bare (0001)-oriented ruthenium surface, C atom (in C13H17HfO; bonded to H, 2 C and Hf, and to Ru of the surface; one of 2 alike) of reacted Hf(MeCp)2Me(OMe) (split into C13H17HfO (on Ru) and CH3 (on Ru)), surface coverage 0.63 nm⁻² | PBEsol ΔSCF on r2SCAN+rVV10 geometries (remark: its lab check passed, but had no case like this; other products may be lower) | core-level C 1s binding energy (from the Fermi level, calibrated to one measured line): 284.56 eV
Si(100)-(2×1) with one OH and one H coadsorbed on each dimer in a non-alternating arrangement along the row, C atom (in C2H6Al; bonded to 3 H and Al; one of 2 alike) of reacted AlMe3 (split into C2H7AlO (with OH from the slab, on O) and CH3 (on Si)), surface coverage 0.85 nm⁻² | HSE06 ΔSCF on r2SCAN+rVV10 geometries (remark: its lab check passed, but had no case like this; other products may be lower) | core-level C 1s binding energy (from the vacuum level of the adsorbate-free surface, calibrated to one measured line): 288.05 eV